Calculations on Mn2TiSe6 (C2/m) with r2SCAN+rVV10 yield a 3d-projected local density of states at the Fermi level per eV per manganese atom of 0.11, a 3d-projected local density of states at the Fermi level per eV per titanium atom of 0.22 and a 4p-projected local density of states at the Fermi level per eV per selenium atom of 0.064. With r2SCAN+U, we obtain for Tl2Cu2NiF6 (C2/m) a largest magnetic moment from the spin density integrated over an atomic sphere of 1.74 Bohr magnetons. Calculations on InF (P4/nmm) with r2SCAN+rVV10 yield a bulk elastic modulus of 20 GPa. With r2SCAN meta-GGA, we obtain for LiErF4 (I41/a) a mean Bader charge on lithium atoms of 0.92 e, a mean Bader charge on erbium atoms of 2.38 e and a mean Bader charge on fluorine atoms of -0.82 e. With r2SCAN meta-GGA, we obtain for Pt3Cu3Al2 (Pmmm) an average Bader volume per Pt atom of 20.5 Å^3, an average Bader volume per Cu atom of 11.5 Å^3 and an average Bader volume per Al atom of 5.6 Å^3. Calculations on Ba2Sr3Ga5Sn (P-6m2) with r2SCAN meta-GGA yield a shear elastic modulus of 24.3 GPa, a Young's modulus E of 60.0 GPa, a Poisson's ratio of 0.23, a mass density of 5.25 g/cc, a bulk modulus of 37.2 GPa and a universal elastic anisotropy (A_U) of 0.10. Experiment gives KNbO3 (Pm-3m) a density of 4.634 g/cm³ (cubic perovskite, calculated from crystal structure). With r2SCAN meta-GGA, we obtain for KNbO3 (Pm-3m) a distance to the convex hull of 9 meV/atom, an energy of cohesion of 5.93 eV per atom and a mass density of 4.68 g/cc. With r2SCAN meta-GGA, we obtain for Sc2IrPt (P4/mmm) a shear elastic modulus of 56.6 GPa, a Young's modulus E of 152 GPa, a Poisson's ratio of 0.35, a mass density of 11.6 g/cc, a bulk modulus of 165 GPa and a universal elastic anisotropy (A_U) of 0.34. With r2SCAN+rVV10, we obtain for NaMgScCl6 (P-31c) a conduction-band effective mass of 17.00 mₑ. Calculations on HfZr2NbN (P4/mmm) with r2SCAN meta-GGA yield an average Bader volume per Hf atom of 17.6 Å^3, an average Bader volume per Zr atom of 16.4 Å^3, an average Bader volume per Nb atom of 27.8 Å^3 and an average Bader volume per N atom of 11.9 Å^3. With r2SCAN+rVV10, we obtain for Rb2TeSe4 (C2/m) a calculated lowest direct energy gap with spin–orbit effects of 1.28 eV. Calculations on K5Tl3O (Cmcm) with r2SCAN meta-GGA yield an effective electron mass in the c direction of 0.40 mₑ, an electron m* (∥ b) of 0.62 mₑ and a m_e* along a of 0.87 mₑ.